First-principles data

DFT-HSE06 predicts that SrCaYAgSe4 (P2/m) has a volumetric mass density of 5.042 g/cm^3, an average nearest-neighbour interatomic distance of 2.916 Å, a lattice parameter a of 7.208 Å, a lattice parameter b of 4.211 Å, a unit cell dimension c of 7.360 Å and an angle between the a and c axes of the conventional cell of 109.2 °.
DFT-PBEsol gives CaAg4P2 (Cmmm) a B_0 of 96 GPa.